First-principles data

crystal	space group	case	functional	remark	substitution energy E_sub [eV]
BaZn₅	Cmcm	Cd atom occupying a Zn lattice site (Cd(Zn)) (site 2 of 3), 1 out of 20	MS-PBEl	doubtful: it includes the strain energy of another functional's geometry	0.23
orthorhombic potassium niobium oxide	-	Ca atom occupying a K lattice site (Ca(K)), 1 out of 6	MACE-MPA-0 (machine-learned potential)	-	-2.20
FrCuF₃	I4/mcm	Ga atom occupying a Cu lattice site (Ga(Cu)), 1 out of 6	PET-MAD-S 1.6 (machine-learned potential)	-	-3.72
YRhAl₄Ge₂	R3̄m	Co atom occupying a Rh lattice site (Co(Rh)), 1 out of 4	HSE06	-	2.19